Computed values

Ga₃BN₄ (space group Cc) by HSE06 -> formation energy per atom -0.54 eV/atom
V₅O₆ (space group Cm) by HSE06 -> calculated direct gap Eg^dir 1.07 eV, D_calc 5.17 g/cc, E_hull (compound itself excluded from the hull) 18 meV/atom
CaBe₈N₆ (space group C2/m) by an optimally tuned hybrid (PBE-based) -> excess of the minimum direct energy gap over Eg as predicted by the optimally tuned hybrid 0.27 eV, short-range HFX fraction αSR (tuned) 26.8 %, ⟨r²⟩ − ⟨r⟩² of the Wannier function used for tuning 1.46 Å²
Ni₂Zn₃Si (space group Fd-3m) by r2SCAN -> rigidity modulus 72 GPa, elastic modulus (E) 186 GPa
Hf7Ta5N18 (space group P3) by r2SCAN (remark: the magnetic order is undecided) -> magnetic moment 0.03 μB per atom
anatase (TiO₂) by r2SCAN -> D_calc 3.88 g/cc, E_hull (compound itself excluded from the hull) -151 meV/atom, cohesive energy 6.78 eV/atom [experiment: density = 3.89 g/cm³ (anatase), cohesive energy = 6.5625 eV per atom (anatase, 0 K)]
Li₂LaBiTe (space group R-3m), neutral Te vacancy (VTe), Te-rich regime by r²SCAN+D4 -> formation enthalpy 3.71 eV
TiFeCoAl (space group F-43m) by HSE06 -> calculated energy band gap 1.45 eV
Ca₂ZnTiO₅ (space group Pnma) by r²SCAN+rVV10 -> rigidity modulus 62 GPa, elastic modulus (E) 164 GPa
Na₆Zn₃Si₃Se₈S₄ (space group I-42m), face: (1 0 6) by r²SCAN+rVV10 -> proportion of the equilibrium crystal habit covered by {106} faces 0.0 %
Pb₁₅ZnS₃₂ (space group C2), (1 1 2) surface plane by r2SCAN -> surface energy 0.24 J/m^2
Si₂BC₂P (space group Cmc2₁), (3 1 0) surface plane by r2SCAN -> surface energy 2.09 J/m^2
Ca₆AlP₅ (space group P6₃/mcm) by r2SCAN -> magnetic moment 0.00 μB per atom
Fe₂Co₂NiAl₅ (space group R-3m) by r2SCAN (remark: the magnetic order is undecided) -> magnetic moment 0.00 μB per atom
Ta2WAu (space group P4/nmm) by PBEsol -> formation energy per atom -0.13 eV/atom
KLiBaCaH₆ (space group F-43m) by r2SCAN -> D_calc 2.54 g/cc, cohesive energy 2.55 eV/atom
Cu2Cd3Ge2S8 (space group P-4) by HSE06 -> calculated direct gap Eg^dir 1.98 eV, calculated E_gap with SO coupling 1.97 eV
Li3Al3SbAsTe2Br2 (space group Pmm2) by r²SCAN+rVV10 -> magnetic moment 0.00 μB per atom
Zr₁₂Sn₂RuO₂₈(PO₄) (space group I-42m) by r2SCAN -> D_calc 6.10 g/cc, E_hull (compound itself excluded from the hull) 98 meV/atom, cohesive energy 6.84 eV/atom
NaCaCuSi (space group Pmn2₁), (1 0 0) surface plane by r2SCAN -> VBM depth below vacuum 2.31 eV
VO(AsO4) (space group P4/n) by r²SCAN+D4 -> rigidity modulus 43 GPa, elastic modulus (E) 100 GPa
C54 TiSi₂ by PBEsol -> magnetic moment 0.00 μB per atom
Ge2TeSe3 (space group C2) by r²SCAN+rVV10 -> rigidity modulus 13 GPa, elastic modulus (E) 32 GPa
CsZr₃Se₆ (space group Cm) by r2SCAN -> formation energy per atom -1.66 eV/atom
GeAs₂O₇ (space group P-1) by r²SCAN+rVV10 -> energy separation to the next conduction band at the CBM 1.01 eV, smallest energy separation to the next band among states near the valence band maximum 0.00 eV, effective hole mass mh* along the direction of smallest mass 3.75 m₀, mh* along the heaviest direction 41.5 m₀, energy separation between the VBM and the opposite-spin valence band edge 0.00 eV, vertical energy spacing from the valence band edge to the next band below 0.06 eV
RbAgF₄ (space group I4/mcm) by HSE06 -> calculated direct gap Eg^dir 4.05 eV, calculated E_gap with SO coupling 3.92 eV
RaTiO₃ (space group P6₃/mmc) by r²SCAN+rVV10 -> D_calc 7.84 g/cc, E_hull (compound itself excluded from the hull) -44 meV/atom, cohesive energy 6.41 eV/atom
La₂LuAlSi₂O₁₀ (space group P-1) by HSE06 -> calculated direct gap Eg^dir 6.63 eV
Ni₃InGeS₂ (space group R-3m) by r2SCAN -> D_calc 6.76 g/cc, E_hull (compound itself excluded from the hull) 91 meV/atom, cohesive energy 4.12 eV/atom, D(EF) 0.46 per eV per atom
pyrochlore La₂Hf₂O₇ by r2SCAN -> formation energy per atom -3.85 eV/atom
AgBe2AlTe4 (space group I-4) by r²SCAN+rVV10 -> atomic volume 26.0 A^3/atom
Sr₂AlSbO₆ (space group Fm-3m) by r2SCAN -> calculated energy band gap 3.14 eV